- monoclinic CdSnAsSb (Cc), (010) surface plane, 13.4 Å thick layer: DFT-r2SCAN VBM depth below vacuum 5.0 eV
- monoclinic BaZnP (C2/m), (110) surface plane, 11.7 Å thick layer: DFT-r2SCAN VBM depth below vacuum 2.7 eV
- tetragonal ordered Mg0.4Zn0.6Te (I-4m2), (100) surface plane, 8.8 Å thick layer: DFT-HSE06 VBM depth below vacuum 6.0 eV
- tetragonal Ag2HgI4 (I-42m), (101) surface plane, 17.0 Å thick layer: DFT-PBEsol VBM depth below vacuum 5.8 eV
- SrLa2S2F4 (I4/mmm), (100) surface, 6.0 Å film: MS0 VBM depth below vacuum 4.6 eV
- triclinic ordered SnS1.5Se0.5 (P-1), sheet, 1-layer slab: r2SCAN+D3(BJ) VBM depth below vacuum 6.8 eV
- monoclinic CuSe2Cl (P21/c), sheet, layer count 2: rVV10 VBM depth below vacuum 5.7 eV
- CsInBiH (P3m1), (11-20) surface, 9.5 Å film: LAK VBM depth below vacuum 3.7 eV